Computed values

Crystal & Space group & Case & Functional & Remark & E_surf [J m⁻²] \\
\hline
Sc-Pt-Ga compound Sc3Pt2Ga3 & No. 189 & (10-10) surface plane, 18.3 Å thick & MACE-MPA-0 (machine-learned potential) & - & 1.4 \\
hcp Ba (10-10) surface & - & 3.8 Å thick & r²SCAN & - & 0.4 \\
Ga4AlPSb4 & R3m & (11-20) surface, 6.4 Å film & LDA & doubtful: it includes the strain energy of another functional's geometry & 0.7 \\
U-Pt-In compound U2Pt2In & No. 136 & (100) surface plane, 14.8 Å thick & LDA & doubtful: it includes the strain energy of another functional's geometry & 1.8 \\
Mg-Y-Pd-Sn compound MgYPd4Sn2 & No. 166 & (11-20) surface plane, 6.9 Å thick & r²SCAN & - & 1.1 \\
Mg-Pd-Cu compound Mg5PdCu4 & No. 123 & (110) surface plane, 4.4 Å thick & PET-OMat-S (machine-learned potential) & - & 0.9 \\
In5PAs4 (100) surface & No. 44 & 4.3 Å thick & r²SCAN & - & 0.5 \\
Ti5AlSb2 & I4/mcm & (101) surface, 9.2 Å film & PET-OMAD-S (machine-learned potential) & - & 1.6 \\